Simulation summary

When the (103) facet of orthorhombic LiRbO in Pnma, No. 62 is calculated with r²SCAN+rVV10, the surface energy is 0.46 J/m².
When Al6IrO12 in R-3 is calculated with DFT (r2SCAN), the net moment is 0.00 μB per atom.
When the (10-12) facet of hexagonal In2RbAs2 in P63/mmc, No. 194 is calculated with r²SCAN+rVV10, the surface energy is 0.49 J/m².
When orthorhombic Li2C2 in Immm, No. 71 is calculated with a photodiode's simulation (drift-diffusion, with HSE06's gap and AMSET on r²SCAN's bands) (remark: for evenly absorbed light, since the calculation absorbs none), the photodiode bandwidth is 0.48 GHz and the saturation current density is 65.2 A/cm².